Calculated properties

Formula & Case & Theory & Remark & log10 θ$_{eq}$ of the intact molecule at 250 °C, neglecting reactions \\
\hline
amorphous Al$_2$O$_3$ with 7.2 OH per 100 Å² of surface & (dimethylamino)trimethylsilane adsorbed, lateral cell area 1.11 nm², under 10 Pa of gas & transition-state theory on HSE06-D3(BJ)//r²SCAN+rVV10 & not checked against measurements; one patch of a glass that a learned potential made; the slab has a lower form & -6.2 \\